DFT results

monoclinic hafnia, interstitial N paired with a Ti-for-Hf substitution (Nᵢ–Ti(Hf)), charge +3, atom: N with 3 O at 1.40 to 1.44 Å, 1 Ti at 2.29 Å and 2 Hf at 2.84 to 2.88 Å, part of the defect / HSE06 ΔSCF on r²SCAN geometries (remark: such values missed their lab check) / core-level N 1s binding-energy shift (relative to N on O's site at charge -1): 9.83 eV
α-cristobalite SiO2(101) with 4.9 single silanols per nm², N atom (in C4H14HfN3; bonded to 2 C and Hf; one of 2 alike) of the adsorbed product of the step O-Hf(C5H5)(NMe2)2* + NH3 → O-Hf(NH2)(NMe2)2* + CpH (earlier: HfCp(NMe2)3 binds at O-H and loses NMe2 as HNMe2), coverage 0.61 per nm² / HSE06 ΔSCF on r²SCAN+rVV10 geometries (remark: not checked against measurements; the product may have lower forms) / core-level N 1s binding-energy shift (relative to N bonded to 2 C and Hf in gaseous HfCp(NMe2)3, a mean over 3 such atoms): 0.19 eV